With r²SCAN, we obtain for tetragonal Au5CaGa in I-4m2, #119 a unit-cell parameter a of 7.133 Å, a c-axis length of 5.272 Å, a crystallographic density D_x of 13.55 g/cm³, a mean NN distance of 2.793 Å and an average distance from Ga to its 10 nearest neighbors of 2.844 Å.